TiAgSn (P63/mmc) | DFT-r2SCAN | atomic volume: 18.8 Å³/atom
L12 TaRh3, -1.2% [110] uniaxial strain | r2SCAN+SOC | electronic density of states near the Fermi level (within about 0.2 eV): 0.482 states/eV per atom | Fermi velocity averaged over the Fermi surface: 5.594 10⁵ m/s | strain energy per atom: 3.004 meV per atom | stress along the uniaxial loading direction (positive for tension): -5.630 GPa
NaAl2BiO6 (R3) | DFT-PBEsol | atomic volume: 10.5 Å³/atom
tetragonal SrHfO3 (I4/mcm), +4.5% biaxial strain in the (100) plane | DFT-r2SCAN (remark: without LO-TO splitting) | maximum zone-center phonon frequency (no LO-TO splitting): 771 cm^-1